Relaxed structures from a DFT study of Ru on In's site in InP (F-43m)

They can include metastable forms and reference structures, such as a clean host or a free molecule. Learned potentials proposed many of the starting structures, and made any amorphous part.

A periodic cell (In107P108Ru, charge -1, net moment 2 μB), relaxed in HSE06:
216
Lattice="0 0 17.7201 0 17.7203 0 -17.7203 0 0" pbc="T T T"
In -14.854 2.879 0.039
In -8.862 2.947 0.001
In -11.837 5.883 0.006
In -0.005 5.894 0.004
In -14.77 8.858 0.001
In -8.858 8.863 0.001
In -2.951 8.86 0
In -5.878 11.844 0.001
In -8.86 14.773 0
In -11.836 17.715 0.005
P -1.268 16.414 1.306
P -16.398 1.343 1.424
P -10.344 1.474 1.475
P -4.414 1.483 1.467
P -13.327 4.395 1.471
P -7.382 4.426 1.476
P -1.477 4.42 1.479
P -16.245 7.38 1.477
P -10.343 7.374 1.471
P -4.43 7.383 1.476
P -13.288 10.335 1.476
P -1.475 10.339 1.474
P -7.37 10.352 1.468
P -16.237 13.287 1.475
P -10.339 13.295 1.476
P -4.378 13.341 1.452
P -13.314 16.243 1.477
P -7.377 16.248 1.472
In -14.811 0.026 2.925
In -8.86 0 2.947
In -2.858 0.006 2.87
In -17.697 2.932 2.933
In -5.894 2.946 2.944
In -8.859 5.905 2.95
In -2.948 5.899 2.946
In -5.902 8.868 2.948
In -14.768 11.816 2.95
In -8.853 11.823 2.947
In -2.943 11.835 2.942
In -17.713 14.832 2.888
In -11.828 14.777 2.944
In -5.88 14.78 2.94
In -11.824 2.95 2.953
In -14.768 5.9 2.954
In -11.811 8.86 2.951
In 0 8.86 2.95
P -13.3 1.473 4.424
P -7.379 1.476 4.424
P -1.469 1.487 4.431
P -16.243 4.43 4.431
P -10.338 4.428 4.427
P -4.43 4.431 4.429
P -13.288 7.383 4.429
P -7.381 7.388 4.425
P -1.477 7.383 4.428
P -16.243 10.337 4.429
P -10.331 10.341 4.425
P -4.422 10.35 4.419
P -13.289 13.29 4.43
P -7.368 13.303 4.417
P -1.458 13.328 4.392
P -16.237 16.245 4.433
P -10.339 16.244 4.425
P -4.378 16.268 4.379
In -17.717 0.002 5.898
In -11.82 0.002 5.899
In -5.878 -0.001 5.876
In -8.859 2.949 5.903
In -14.766 2.954 5.904
In -2.951 2.951 5.902
In -11.814 5.904 5.907
In -5.905 5.908 5.903
In 0 5.904 5.904
In -14.768 8.859 5.907
In -8.858 8.862 5.904
In -2.95 8.867 5.899
In -11.811 11.817 5.903
In -5.901 11.821 5.899
In -0.001 11.836 5.884
In -14.768 14.77 5.904
In -8.853 14.773 5.897
In -2.943 14.778 5.885
P -16.243 1.478 7.385
P -10.339 1.475 7.383
P -4.43 1.477 7.382
P -13.29 4.429 7.388
P -7.384 4.431 7.381
P -1.477 4.43 7.385
P -16.244 7.382 7.386
P -10.336 7.384 7.382
P -4.428 7.388 7.379
P -13.288 10.338 7.383
P -7.379 10.342 7.378
P -1.472 10.348 7.372
P -16.243 13.291 7.383
P -10.331 13.295 7.379
P -4.422 13.301 7.37
P -13.288 16.244 7.385
P -1.475 16.246 7.382
P -7.37 16.252 7.368
In -14.77 -0.001 8.862
In -8.858 -0.001 8.857
In -2.951 0 8.86
In -11.817 2.948 8.866
In -5.909 2.95 8.86
In -0.002 2.95 8.862
In -14.771 5.901 8.866
In -8.862 5.905 8.861
In -2.954 5.908 8.86
In -11.815 8.859 8.861
In -5.906 8.863 8.857
In -0.003 8.863 8.857
In -14.768 11.814 8.861
In -8.858 11.816 8.858
In -2.95 11.821 8.853
In -11.811 14.769 8.86
In -5.902 14.772 8.853
In 0 14.77 8.86
P -13.296 1.474 10.346
P -7.386 1.475 10.341
P -1.478 1.476 10.34
P -16.246 4.424 10.345
P -10.339 4.428 10.34
P -4.432 4.43 10.336
P -13.291 7.381 10.34
P -7.384 7.385 10.335
P -1.474 7.38 10.34
P -16.244 10.334 10.338
P -10.336 10.338 10.336
P -4.428 10.341 10.332
P -13.288 13.292 10.337
P -7.381 13.295 10.332
P -1.478 13.292 10.337
P -16.245 16.244 10.34
P -10.343 16.249 10.346
P -4.43 16.244 10.337
In -5.901 0.003 11.821
In -14.782 2.938 11.834
In -8.868 2.947 11.821
In -2.957 2.953 11.819
In -11.82 5.9 11.821
In -5.91 5.905 11.815
In -0.006 5.892 11.828
In -14.771 8.854 11.819
In -8.862 8.859 11.815
In -2.954 8.861 11.812
In -11.814 11.813 11.816
In -5.905 11.817 11.812
In 0 11.816 11.816
In -14.768 14.766 11.82
In -8.859 14.77 11.816
In -2.948 14.774 11.821
In -11.837 17.714 11.837
In -0.005 17.716 11.826
P -16.259 1.468 13.312
P -10.349 1.474 13.301
P -4.424 1.474 13.297
P -13.298 4.423 13.297
P -7.388 4.428 13.292
P -1.477 4.41 13.31
P -16.246 7.375 13.296
P -10.339 7.38 13.292
P -4.432 7.384 13.29
P -13.29 10.332 13.291
P -7.384 10.339 13.289
P -1.478 10.335 13.29
P -16.244 13.289 13.29
P -10.338 13.293 13.292
P -4.43 13.291 13.289
P -13.327 16.249 13.325
P -7.382 16.244 13.294
P -1.477 16.242 13.3
In -8.862 -0.001 14.773
In -2.91 0.034 14.799
In -11.842 2.935 14.785
In -0.043 2.897 14.823
In -5.901 2.953 14.767
In -14.782 5.886 14.782
In -8.868 5.899 14.773
In -2.957 5.901 14.767
In -11.817 8.854 14.772
In -5.909 8.86 14.77
In -0.002 8.858 14.77
In -14.766 11.816 14.767
In -8.859 11.817 14.771
In -2.951 11.818 14.77
In -17.697 14.787 14.788
In -11.824 14.767 14.77
In -5.894 14.776 14.774
In -14.854 17.681 14.841
P -7.381 1.476 16.244
P -10.349 4.419 16.246
P -4.424 4.423 16.246
P -13.296 7.374 16.246
P -7.386 7.379 16.245
P -1.478 7.38 16.244
P -16.243 10.335 16.242
P -10.339 10.338 16.245
P -4.43 10.338 16.243
P -13.3 13.296 16.247
P -7.379 13.296 16.244
P -1.469 13.289 16.233
P -10.344 16.245 16.246
P -4.414 16.253 16.237
P -13.327 1.462 16.258
P -16.259 4.408 16.252
P -1.393 1.355 16.365
P -16.398 16.296 16.377
Ru -17.682 0.028 17.692
In -5.888 0.003 17.717
In -2.91 2.921 17.686
In -5.901 5.899 17.717
In -17.717 11.822 17.718
In -11.82 11.821 17.718
In -14.811 14.795 17.694
In -2.858 14.85 17.714

A periodic cell (In107P108Ru, net moment 1 μB), relaxed in HSE06:
216
Lattice="0 0 17.7201 0 17.7203 0 -17.7203 0 0" pbc="T T T"
In -11.813 5.899 -0.002
In -14.76 8.852 0.007
In -8.852 8.86 -0.002
In -11.805 11.806 0.007
In -8.858 14.765 -0.002
P -16.257 1.428 1.43
P -4.381 13.304 1.429
P -10.343 1.47 1.469
P -4.428 1.474 1.473
P -13.297 4.419 1.47
P -7.383 4.43 1.471
P -1.475 4.424 1.471
P -16.243 7.379 1.478
P -10.334 7.381 1.474
P -4.423 7.39 1.469
P -13.285 10.332 1.482
P -7.372 10.343 1.47
P -1.464 10.362 1.451
P -16.235 13.282 1.487
P -10.332 13.29 1.479
P -13.313 16.232 1.454
P -7.377 16.242 1.471
P -1.47 16.236 1.474
In 0.001 2.926 2.927
In -5.906 2.953 2.949
In -2.948 5.909 2.948
In -17.717 8.874 2.939
In -2.944 11.82 2.941
In -11.826 14.764 2.941
In -5.88 14.766 2.927
In -14.773 17.711 2.942
In -8.862 17.715 2.948
In -2.95 17.717 2.946
In -11.816 2.948 2.951
In -14.769 5.899 2.954
In -8.859 5.905 2.952
In -11.809 8.856 2.958
In -5.901 8.863 2.95
In -14.76 11.807 2.961
In -8.852 11.815 2.954
In -17.715 14.761 2.953
P -13.298 1.47 4.423
P -7.386 1.476 4.424
P -1.475 1.472 4.425
P -16.251 4.415 4.419
P -10.34 4.429 4.427
P -4.429 4.433 4.424
P -13.293 7.381 4.433
P -7.382 7.387 4.427
P -1.472 7.392 4.421
P -16.243 10.335 4.434
P -10.334 10.34 4.433
P -4.423 10.345 4.423
P -13.289 13.29 4.434
P -7.368 13.297 4.419
P -1.475 13.29 4.43
P -16.244 16.242 4.431
P -10.345 16.239 4.422
P -4.426 16.242 4.425
In -14.772 2.948 5.906
In -8.862 2.952 5.904
In -2.951 2.955 5.901
In -11.815 5.905 5.908
In -5.906 5.909 5.904
In 0.001 5.91 5.903
In -14.769 8.86 5.914
In -8.859 8.862 5.908
In -2.948 8.866 5.905
In -11.813 11.815 5.914
In -5.901 11.818 5.905
In 0.001 11.816 5.909
In -14.769 14.765 5.909
In -8.863 14.766 5.903
In -2.951 14.767 5.907
In -11.819 17.715 5.905
In -5.909 17.718 5.901
In 0 17.718 5.907
P -16.246 1.473 7.387
P -10.343 1.476 7.38
P -4.432 1.479 7.377
P -13.296 4.43 7.383
P -7.386 4.433 7.38
P -1.475 4.431 7.383
P -16.251 7.394 7.398
P -10.34 7.386 7.385
P -4.429 7.389 7.38
P -13.297 10.343 7.395
P -7.383 10.343 7.383
P -1.475 10.343 7.39
P -16.246 13.292 7.388
P -10.348 13.297 7.398
P -4.426 13.292 7.387
P -13.296 16.242 7.39
P -7.384 16.242 7.382
P -1.478 16.245 7.384
In -2.957 0.004 8.857
In -0.003 2.948 8.865
In -11.818 2.953 8.86
In -5.909 2.956 8.857
In -14.772 5.908 8.865
In -8.862 5.909 8.861
In -2.951 5.913 8.858
In -11.817 8.863 8.865
In -5.906 8.865 8.86
In 0.001 8.887 8.887
In -14.775 11.821 8.876
In -8.861 11.818 8.864
In -2.949 11.82 8.869
In -11.84 14.766 8.887
In -5.903 14.77 8.864
In -0.003 14.769 8.864
In -14.774 17.715 8.87
In -8.866 17.718 8.858
P -13.294 1.474 10.339
P -7.39 1.48 10.334
P -1.483 1.471 10.343
P -16.246 4.426 10.341
P -10.343 4.433 10.337
P -4.433 4.437 10.334
P -13.298 7.39 10.343
P -7.386 7.389 10.337
P -1.475 7.388 10.341
P -10.343 10.344 10.343
P -4.428 10.34 10.339
P -7.38 13.292 10.34
P -1.478 13.303 10.349
P -16.256 16.244 10.35
P -10.342 16.242 10.341
P -4.426 16.25 10.341
P -16.257 10.384 10.386
P -13.336 13.304 10.385
In -5.91 0.004 11.809
In -14.774 2.944 11.818
In -8.866 2.956 11.815
In -2.957 2.956 11.809
In -11.819 5.908 11.818
In -5.909 5.913 11.815
In 0 5.907 11.816
In -14.773 8.872 11.822
In -8.862 8.865 11.818
In -2.95 8.867 11.816
In -11.825 11.819 11.822
In -5.898 11.819 11.818
In -8.86 14.767 11.815
In -2.937 14.791 11.831
In -11.82 17.718 11.816
In -0.025 17.7 11.834
In -0.008 11.883 11.885
In -14.834 14.775 11.884
P -16.256 1.464 13.29
P -10.341 1.473 13.292
P -4.426 1.472 13.283
P -13.296 4.424 13.292
P -7.384 4.431 13.291
P -1.478 4.429 13.288
P -16.243 7.383 13.292
P -10.345 7.391 13.294
P -4.426 7.388 13.292
P -7.378 10.342 13.292
P -1.47 10.339 13.297
P -13.313 10.36 13.301
P -10.336 13.29 13.292
P -4.42 13.303 13.289
P -13.292 16.237 13.297
P -7.383 16.245 13.288
P -1.398 16.16 13.373
P -16.381 13.429 13.506
Ru -0.033 14.803 14.73
In -2.937 17.703 14.742
In -11.84 2.927 14.768
In -5.903 2.95 14.764
In -0.003 2.949 14.764
In -14.769 5.904 14.768
In -8.863 5.91 14.768
In -2.951 5.907 14.766
In -17.715 8.86 14.772
In -11.826 8.873 14.77
In -5.88 8.886 14.768
In -14.794 11.842 14.787
In -8.858 11.815 14.768
In -2.884 11.883 14.759
In -11.813 14.761 14.772
In -5.904 14.77 14.764
In -14.834 17.65 14.76
In -8.86 17.718 14.766
P -1.262 13.432 16.101
P -16.381 16.027 16.104
P -13.336 1.429 16.23
P -7.38 1.473 16.241
P -1.478 1.464 16.23
P -16.246 4.426 16.241
P -10.348 4.416 16.236
P -4.426 4.426 16.241
P -13.289 7.379 16.244
P -7.369 7.394 16.236
P -1.475 7.383 16.243
P -10.332 10.335 16.244
P -4.382 10.383 16.23
P -7.38 13.292 16.241
P -10.336 16.242 16.244
P -4.42 16.245 16.23
P -16.235 10.326 16.252
P -13.278 13.281 16.252
In -14.775 2.937 17.712
In -8.861 2.949 17.716
In -2.949 2.944 17.713
In -5.902 5.908 17.716
In 0.001 5.904 17.718
In -2.944 8.872 17.714
In -17.699 11.845 17.688
In -5.891 11.821 17.712
In -14.794 14.746 17.691
In -2.883 14.775 17.65
In -0.007 17.649 17.65
In -11.825 17.712 17.714
In -5.898 17.716 17.714

A periodic cell (In107P108Ru, charge +1), relaxed in HSE06:
216
Lattice="0 0 17.7201 0 17.7203 0 -17.7203 0 0" pbc="T T T"
In -11.804 0 0
In -5.917 0 0
In -2.917 2.917 0.027
In -8.86 2.953 0
In -11.832 5.889 -0.002
In -5.888 5.888 0.001
In 0 5.917 0
In -14.767 8.861 0
In -8.86 8.86 -0.001
In -2.953 8.86 0
In -11.832 11.832 0.001
In 0 11.804 0
In -14.802 14.802 0.025
In -8.86 14.767 0
Ru -17.716 17.716 0.005
P -16.4 1.324 1.32
P -1.324 16.4 1.321
P -10.336 1.477 1.477
P -4.435 1.474 1.474
P -13.326 4.394 1.47
P -7.382 4.428 1.475
P -1.474 4.435 1.474
P -16.243 7.385 1.477
P -10.347 7.374 1.472
P -4.428 7.382 1.475
P -13.293 10.339 1.475
P -7.374 10.347 1.472
P -1.477 10.336 1.477
P -16.247 13.287 1.473
P -10.339 13.293 1.475
P -4.394 13.326 1.47
P -13.287 16.247 1.473
P -7.385 16.243 1.477
In -2.92 0.027 2.919
In -11.82 2.948 2.948
In -0.027 2.92 2.919
In -14.773 5.901 2.948
In -2.948 11.82 2.948
In -17.695 14.802 2.918
In -5.901 14.773 2.948
In -14.802 17.696 2.918
In -8.86 0 2.953
In -5.91 2.958 2.958
In -8.862 5.906 2.951
In -2.958 5.91 2.958
In -11.815 8.859 2.951
In -5.906 8.862 2.951
In 0 8.86 2.953
In -14.763 11.812 2.958
In -8.859 11.815 2.951
In -11.811 14.763 2.958
P -13.327 1.47 4.394
P -7.381 1.475 4.428
P -1.473 1.473 4.434
P -16.25 4.394 4.394
P -10.343 4.425 4.425
P -4.43 4.431 4.43
P -13.296 7.378 4.425
P -7.384 7.384 4.427
P -1.475 7.382 4.428
P -16.245 10.339 4.427
P -10.337 10.337 4.427
P -4.425 10.343 4.425
P -13.29 13.29 4.43
P -7.378 13.296 4.425
P -1.47 13.327 4.394
P -16.247 16.247 4.433
P -10.339 16.245 4.427
P -4.394 16.25 4.394
In -11.832 -0.001 5.888
In -5.889 0.002 5.889
In 0 0 5.916
In -14.773 2.948 5.9
In -8.862 2.951 5.906
In -2.958 2.958 5.909
In -11.815 5.905 5.905
In -5.909 5.909 5.909
In -0.002 5.889 5.888
In -14.769 8.859 5.906
In -8.86 8.86 5.906
In -2.951 8.863 5.906
In -11.812 11.812 5.909
In -5.905 11.815 5.905
In 0.001 11.832 5.888
In -14.763 14.763 5.909
In -8.859 14.769 5.906
In -2.948 14.773 5.9
P -16.243 1.477 7.385
P -10.347 1.471 7.374
P -4.428 1.475 7.381
P -13.296 4.425 7.377
P -7.384 4.427 7.384
P -1.475 4.428 7.381
P -16.249 7.374 7.373
P -10.338 7.382 7.382
P -4.427 7.384 7.384
P -13.293 10.337 7.384
P -7.382 10.338 7.382
P -1.47 10.347 7.374
P -16.245 13.293 7.381
P -10.337 13.293 7.384
P -4.425 13.296 7.377
P -13.293 16.245 7.381
P -7.374 16.249 7.373
P -1.477 16.244 7.385
In -14.767 0 8.86
In -8.86 0.001 8.86
In -2.953 0 8.86
In -11.814 2.951 8.858
In -5.906 2.951 8.863
In 0 2.953 8.86
In -14.769 5.906 8.858
In -8.86 5.907 8.86
In -2.951 5.906 8.863
In -11.814 8.86 8.86
In -5.906 8.86 8.86
In -0.001 8.86 8.86
In -14.769 11.815 8.862
In -8.86 11.814 8.86
In -2.951 11.814 8.858
In -11.815 14.769 8.862
In -5.906 14.769 8.858
In 0 14.767 8.86
P -13.293 1.475 10.339
P -7.373 1.471 10.347
P -1.477 1.477 10.335
P -16.246 4.428 10.339
P -10.336 4.427 10.336
P -4.424 4.424 10.343
P -13.293 7.384 10.336
P -7.382 7.382 10.338
P -1.47 7.373 10.347
P -16.249 10.347 10.347
P -10.338 10.338 10.338
P -4.427 10.336 10.337
P -13.296 13.296 10.342
P -7.384 13.293 10.336
P -1.475 13.293 10.339
P -16.243 16.244 10.335
P -10.347 16.249 10.347
P -4.428 16.246 10.339
In -11.832 0.002 11.832
In -5.888 -0.001 11.833
In 0 0 11.803
In -2.948 2.948 11.821
In -14.762 2.958 11.81
In -8.858 2.951 11.814
In -11.811 5.909 11.811
In -5.905 5.905 11.815
In 0.001 5.888 11.833
In -14.769 8.862 11.814
In -8.86 8.86 11.814
In -2.951 8.858 11.814
In -11.815 11.815 11.815
In -5.909 11.811 11.811
In -0.002 11.832 11.832
In -14.772 14.773 11.819
In -8.862 14.769 11.814
In -2.959 14.763 11.81
P -16.247 1.473 13.285
P -10.339 1.475 13.293
P -4.392 1.469 13.328
P -13.29 4.43 13.29
P -7.377 4.424 13.296
P -1.469 4.392 13.328
P -16.246 7.382 13.293
P -10.336 7.384 13.293
P -4.424 7.377 13.296
P -13.296 10.343 13.296
P -7.384 10.336 13.293
P -1.475 10.339 13.293
P -16.25 13.326 13.326
P -10.343 13.296 13.295
P -4.43 13.29 13.29
P -7.382 16.246 13.293
P -1.474 16.247 13.285
P -13.326 16.251 13.326
In -14.801 0.027 14.8
In -8.86 0 14.767
In -17.693 2.917 14.803
In -5.899 2.948 14.772
In -11.811 2.958 14.762
In -14.762 5.91 14.762
In -8.858 5.906 14.769
In -2.948 5.899 14.773
In -11.814 8.862 14.769
In -5.906 8.858 14.769
In 0 8.86 14.767
In -14.772 11.82 14.773
In -8.862 11.814 14.769
In -2.958 11.811 14.762
In -11.82 14.772 14.772
In -5.91 14.762 14.762
In -0.027 14.801 14.8
In -2.917 17.693 14.803
P -13.286 1.473 16.247
P -7.385 1.477 16.243
P -16.247 4.435 16.247
P -10.339 4.428 16.245
P -13.293 7.382 16.246
P -7.373 7.373 16.25
P -1.477 7.385 16.243
P -16.243 10.336 16.243
P -10.347 10.347 16.25
P -4.428 10.339 16.245
P -7.382 13.293 16.245
P -1.473 13.286 16.247
P -10.336 16.243 16.243
P -4.435 16.247 16.247
P -4.392 4.392 16.251
P -13.327 13.327 16.25
P -1.315 1.315 16.405
P -16.4 16.4 16.396
In -14.801 2.92 17.693
In -5.889 11.832 17.718
In -2.92 14.801 17.693

A periodic cell (In107P108Ru, charge +1), relaxed in HSE06:
216
Lattice="0 0 17.7201 0 17.7203 0 -17.7203 0 0" pbc="T T T"
In -5.911 0.005 0.004
In -2.959 2.957 0.004
In 0 5.907 -0.001
In -14.763 8.858 0.003
In -11.812 11.81 0.003
In -8.861 14.767 -0.001
P -16.251 1.441 1.44
P -1.471 10.374 1.44
P -4.395 13.298 1.44
P -13.327 16.237 1.439
P -10.343 1.472 1.471
P -4.431 1.478 1.476
P -13.296 4.425 1.471
P -7.384 4.431 1.473
P -1.475 4.428 1.473
P -16.246 7.386 1.473
P -10.337 7.384 1.473
P -4.425 7.39 1.471
P -13.291 10.337 1.476
P -7.379 10.343 1.471
P -16.248 13.294 1.479
P -10.34 13.292 1.473
P -7.382 16.242 1.473
P -1.474 16.241 1.48
In -0.002 2.936 2.934
In 0.001 8.879 2.934
In -2.948 11.82 2.946
In -11.833 14.766 2.934
In -5.889 14.769 2.934
In -14.773 17.715 2.946
In -2.959 0.005 2.955
In -11.816 2.952 2.951
In -5.909 2.956 2.955
In -14.77 5.906 2.951
In -8.861 5.907 2.952
In -2.951 5.909 2.952
In -11.812 8.859 2.954
In -5.906 8.862 2.951
In -14.763 11.81 2.955
In -8.859 11.816 2.952
In 0 14.767 2.962
In -8.863 17.718 2.952
P -13.296 1.472 4.423
P -7.384 1.474 4.43
P -1.475 1.475 4.427
P -16.249 4.421 4.419
P -10.339 4.429 4.428
P -4.427 4.431 4.43
P -13.294 7.384 4.429
P -7.383 7.385 4.428
P -1.471 7.394 4.419
P -16.246 10.34 4.427
P -10.337 10.34 4.429
P -4.425 10.343 4.423
P -13.294 13.292 4.427
P -7.374 13.296 4.419
P -1.477 13.29 4.431
P -16.244 16.244 4.431
P -10.347 16.238 4.419
P -4.428 16.242 4.427
In -0.001 0 5.906
In -14.77 2.953 5.904
In -8.861 2.954 5.906
In -2.951 2.953 5.908
In -11.815 5.907 5.906
In -5.907 5.907 5.906
In -0.001 5.907 5.906
In -14.77 8.862 5.907
In -8.861 8.861 5.906
In -2.951 8.861 5.904
In -11.815 11.816 5.907
In -5.906 11.816 5.904
In 0 11.814 5.906
In -14.768 14.767 5.906
In -8.86 14.768 5.906
In -2.953 14.767 5.906
In -11.815 17.718 5.904
In -5.906 17.718 5.908
P -16.246 1.475 7.385
P -10.337 1.474 7.382
P -4.425 1.471 7.389
P -13.294 4.431 7.382
P -7.382 4.429 7.384
P -1.471 4.42 7.393
P -16.249 7.394 7.392
P -10.339 7.385 7.384
P -4.427 7.383 7.382
P -13.296 10.343 7.388
P -7.384 10.34 7.382
P -1.475 10.34 7.385
P -16.244 13.29 7.381
P -10.347 13.296 7.392
P -4.428 13.293 7.384
P -13.293 16.242 7.385
P -7.374 16.238 7.393
P -1.478 16.244 7.381
In -0.001 14.767 8.849
In -14.763 0.005 8.856
In 0.001 2.935 8.878
In -11.812 2.956 8.857
In -5.905 2.952 8.861
In -14.77 5.909 8.86
In -8.861 5.907 8.86
In -2.951 5.905 8.86
In -11.816 8.862 8.861
In -5.909 8.858 8.857
In -0.002 8.879 8.877
In -14.773 11.819 8.865
In -8.863 11.816 8.86
In -2.959 11.81 8.856
In -11.832 14.769 8.877
In -5.888 14.766 8.878
In -8.858 17.718 8.86
In -2.948 17.715 8.867
P -13.29 1.477 10.336
P -7.378 1.471 10.342
P -16.246 4.429 10.338
P -10.337 4.431 10.339
P -4.425 4.424 10.342
P -13.296 7.39 10.341
P -7.384 7.383 10.339
P -1.475 7.386 10.338
P -10.343 10.343 10.341
P -4.431 10.337 10.336
P -7.382 13.293 10.338
P -1.474 13.294 10.331
P -16.247 16.241 10.331
P -10.339 16.242 10.338
P -1.469 1.439 10.374
P -16.251 10.373 10.372
P -13.327 13.298 10.372
P -4.393 16.236 10.374
In -11.811 0.005 11.808
In -2.948 2.946 11.818
In -14.763 2.957 11.808
In -8.858 2.953 11.815
In -11.815 5.909 11.815
In -5.906 5.905 11.815
In -0.001 5.907 11.813
In -14.773 8.867 11.818
In -8.863 8.861 11.815
In -2.959 8.858 11.808
In -11.82 11.82 11.818
In -5.91 11.81 11.808
In -0.027 11.849 11.846
In -2.917 14.74 11.849
In -14.802 14.794 11.846
In -8.861 14.767 11.813
In -17.693 17.684 11.849
In -5.9 17.715 11.818
P -4.393 1.439 13.297
P -16.247 1.482 13.293
P -10.34 1.475 13.291
P -13.293 4.428 13.291
P -7.374 4.42 13.295
P -1.478 4.432 13.289
P -16.244 7.382 13.289
P -10.347 7.394 13.296
P -4.428 7.386 13.291
P -7.382 10.34 13.291
P -1.474 10.333 13.292
P -13.327 10.374 13.296
P -10.336 13.29 13.289
P -4.435 13.294 13.292
P -13.287 16.241 13.293
P -7.386 16.244 13.289
P -16.4 13.447 13.442
P -1.316 16.083 13.45
In -2.92 11.848 14.739
In -14.802 17.687 14.739
In -8.861 0 14.766
In -11.832 2.936 14.764
In -5.888 2.935 14.767
In -0.001 2.964 14.766
In -14.768 5.907 14.766
In -8.86 5.907 14.765
In -2.953 5.907 14.766
In -11.832 8.879 14.767
In -5.889 8.879 14.764
In 0 8.851 14.766
In -14.802 11.849 14.791
In -8.861 11.814 14.766
Ru -17.717 14.763 14.77
In -11.804 14.767 14.766
In -5.918 14.768 14.766
In -2.917 17.684 14.793
P -1.324 13.447 16.086
P -16.4 16.091 16.086
P -13.327 1.441 16.236
P -7.382 1.475 16.241
P -1.474 1.482 16.24
P -16.244 4.432 16.243
P -10.347 4.421 16.237
P -4.428 4.429 16.241
P -13.294 7.386 16.241
P -7.374 7.394 16.237
P -1.477 7.382 16.243
P -16.247 10.334 16.239
P -10.34 10.34 16.241
P -4.395 10.373 16.236
P -13.288 13.294 16.239
P -7.386 13.29 16.243
P -10.336 16.244 16.243
P -4.435 16.241 16.24
In -14.773 2.948 17.714
In -8.863 2.953 17.717
In -11.815 5.906 17.717
In -5.906 5.909 17.717
In -8.859 8.862 17.717
In -2.948 8.867 17.714
In -17.696 11.848 17.685
In -5.901 11.819 17.714
In -14.802 14.742 17.685
In -2.92 14.794 17.685
In -11.82 17.715 17.714
In -0.027 17.687 17.685
